Computed values

a free-standing (100) film of 6 cation layers cut from antipolar orthorhombic (Pbca) HfO2, indexed on a 10.0 × 5.2 × 5.0 Å cell, at -3% biaxial strain, bare; one-shot HSE06 on r²SCAN+rVV10 orbitals and geometries (remark: not checked against measurements; it may have no barrier to the lower form; only metastable; the k-mesh can miss a band edge); average bulk-based EA of the two surfaces 2.81 eV
a free-standing (001) film of 6 cation layers cut from tetragonal (P42/nmc) Hf0.5Zr0.5O2, indexed on a 3.6 × 3.6 × 5.2 Å cell, Hf and Zr in alternate planes, with 1 × (O added as a peroxide) on each face per 26 Å² cell; r²SCAN+rVV10 (remark: not checked against measurements; the k-mesh can miss a band edge); average bulk-based EA of the two surfaces 3.40 eV
free-standing (100) slab of monoclinic (P21/c) ZrO2 with 6 cation layers, H2O adsorbed on both faces, 1 per 28 Å² on each; HSE06 on r²SCAN+rVV10 geometries (remark: not checked against measurements; sensitive to the arrangement of H; the k-mesh can miss a band edge); average bulk-based EA of the two surfaces 2.46 eV
a free-standing (001) film of 5 cation layers cut from rutile (P42/mnm) TiO2, bare; r²SCAN+rVV10 (remark: not checked against measurements; the k-mesh can miss a band edge); average bulk-based EA of the two surfaces 3.45 eV